Computed values

Crystal; Symmetry; Case; Method; Remark; Formation enthalpy [eV]
Ga2N4SnZn; #82; neutral antisite Sn on the Ga sublattice (SnGa) (site 1 of 2), 40-atom supercell, referenced to the pure elements; SevenNet-l3i5 (machine-learned potential); -; 1.53
Co6FeGe; #187; neutral H at an interstitial site (H_i), 24-atom supercell, referenced to the pure elements; PET-OMat-S (machine-learned potential); -; -0.06
Co3RhSb12; #148; neutral antisite Co on the Sb sublattice (CoSb) (next to 2 Co), 32-atom supercell, referenced to the pure elements; r²SCAN+rVV10; doubtful: it includes the strain energy of another functional's geometry; 3.13
SrYPb6; Fm-3m; neutral Sr-on-Y antisite, 32-atom cell, from the pure elements; r²SCAN; -; -0.38